DFT results

(001)-oriented polar orthorhombic Hf₀.₅Zr₀.₅O₂ (space group Pca2_1) between short-circuited (110)-oriented molybdenum electrodes, 8 cation planes thick, ordered alloy, bcc Mo strained to fit the film, abrupt single-domain model, polarization counted from cubic fluorite, with Nb in place of all the outermost cations and 1/2 O added for each outermost cation at its top interface, at the bottom electrode by RPBE on r2SCAN+rVV10 geometries (remark: the same calculation in r2SCAN+rVV10 missed its lab check; includes any change in the interface's bonding) => change in the electron barrier on polarization switching (pointing away from the electrode minus toward it) 0.09 eV
(111)-oriented polar orthorhombic ZrO₂ (space group Pca2_1) between short-circuited (0001)-oriented ruthenium electrodes, 6 cation planes thick, hcp Ru strained to fit the film, abrupt single-domain model, polarization counted from cubic fluorite, with 1/2 N added for each outermost cation at its top interface, at the bottom electrode by r2SCAN+rVV10 (remark: this method missed its lab check; includes any change in the interface's bonding) => change in the electron barrier on polarization switching (pointing away from the electrode minus toward it) -0.19 eV, effective screening length -0.024 Å
wurtzite Zn₀.₆₇Mg₀.₃₃O(0001) film sandwiched between Al-terminated IrAl(001) electrodes under short-circuit conditions, 8 cation layers, ordered alloy with the minority cation in zigzag chains, CsCl-structure IrAl electrodes strained to the film's in-plane lattice, single domain by PBEsol on r2SCAN+rVV10 geometries (remark: the same calculation in r2SCAN+rVV10 missed its lab check; the electrode is strained by up to 6.2%; an interface reacted; a band edge is near the Fermi level in r2SCAN+rVV10, so carriers may spill into the film; includes any change in the interface's bonding) => change in the electron barrier on polarization switching (pointing away from the electrode minus toward it) -0.58 eV
a shorted capacitor of polar (Pca21) HfO2 (001) between Si-ended WSi2(001) electrodes, 8 cation planes thick, tetragonal WSi2 strained to fit the film, abrupt single-domain model, polarization counted from cubic fluorite by RPBE on r2SCAN+rVV10 geometries (remark: the same calculation in r2SCAN+rVV10 missed its lab check; includes any change in the interface's bonding) => change in the electron barrier on polarization switching (pointing away from the electrode minus toward it) -0.95 eV
a shorted capacitor of polar (Pca21) Hf0.5Zr0.5O2 (111) between Rh(111) electrodes, 6 cation planes thick, ordered alloy, fcc Rh strained to fit the film, abrupt single-domain model, polarization counted from cubic fluorite, with 1/2 O removed and 1/2 N added for each outermost cation at its top interface, at the bottom electrode by RPBE on r2SCAN+rVV10 geometries (remark: the same calculation in r2SCAN+rVV10 missed its lab check; includes any change in the interface's bonding) => change in the electron barrier on polarization switching (pointing away from the electrode minus toward it) -0.16 eV
short-circuited metal-insulator-metal stack of hexagonal wurtzite GaN(0001) with SrO-terminated SrVO₃(001) on both sides, cubic-phase perovskite SrVO₃ strained onto a film of 8 cation planes, atomically abrupt contacts, single-domain state by LDA on r2SCAN+rVV10 geometries (remark: the same calculation in r2SCAN+rVV10 missed its lab check; an electrode reconstructed; sensitive to spin; carriers spilled into the film in r2SCAN+rVV10, so barriers and fields reflect a pinned band edge, not the interface; includes any change in the interface's bonding) => change in the electron barrier on polarization switching (pointing away from the electrode minus toward it) 2.76 eV
Al(001)/P4mm-PbZr₀.₅Ti₀.₅O₃(001)/Al(001) junction in short circuit, 16 cation planes thick, ending in (Zr,Ti)O2 below and PbO above, ordered alloy, fcc Al strained to fit the film, abrupt single-domain model, at the bottom electrode by RPBE on r2SCAN+rVV10 geometries (remark: the same calculation in r2SCAN+rVV10 missed its lab check; an electrode reconstructed; carriers spilled into the film in r2SCAN+rVV10, so barriers and fields reflect a pinned band edge, not the interface; includes any change in the interface's bonding) => change in the electron barrier on polarization switching (pointing away from the electrode minus toward it) -0.70 eV
Pt(001)/P4mm-BaTiO₃(001)/Pt(001) junction in short circuit, 17 cation planes thick, ending in BaO, fcc Pt strained to fit the film, abrupt single-domain model, with Sr in place of all the outermost cations at its top interface, at the top electrode by TASK on r2SCAN+rVV10 geometries (remark: the same calculation in r2SCAN+rVV10 missed its lab check; includes any change in the interface's bonding) => change in the electron barrier on polarization switching (pointing away from the electrode minus toward it) 0.34 eV